Formula & Symmetry & Method & Calculated band gap [eV] \\
\hline
RbTeO2F & P21/m & HSE06 & 4.37 \\
ReGaBi2O8 & Amm2, #38 & HSE06 & 4.42 \\